Computed values

| Formula | Case | Functional | Remark | Result |
|---|---|---|---|---|
| freestanding (001)-oriented ZrO2 thin film 6 cation layers thick, cut from the ferroelectric orthorhombic Pca2_1 phase | polar axis c, with 1 × (3 O replaced by 2 N) on each face per 27 Å² cell, faces named by its polarization as cut | r²SCAN+rVV10 | not checked against measurements; the film left that phase as it relaxed, and what it became depends on the search | mean bond length of N bound to 4 cations (inside the film) 2.13 Å; mean Bader charge of N bound to 4 cations (inside the film) -1.68 e |
| a free-standing (010) film of 6 cation layers cut from polar orthorhombic (Pca21) HfO2 | polar axis c, with 1 × (3 O replaced by 2 N) on each face per 26 Å² cell | r²SCAN+rVV10 | not checked against measurements | mean bond length of N bound to 4 cations (at the surface) 2.16 Å; mean Bader charge of N bound to 4 cations (at the surface) -1.72 e; mean bond length of O bound to 2 cations (at the surface) 2.02 Å; mean Bader charge of O bound to 2 cations (at the surface) -1.30 e |
| freestanding (100)-oriented antipolar Pbca Hf0.5Zr0.5O2 thin film with a thickness of 6 cation layers | planes indexed in a 10.0 × 5.2 × 5.1 Å lattice, alternating hafnium and zirconium planes, NH replacing oxygen at 2 site(s) per 27 Å² on each face | r²SCAN+rVV10 | not checked against measurements | mean bond length of N bound to 4 cations (inside the film) 2.10 Å; mean Bader charge of N bound to 4 cations (inside the film) -1.64 e |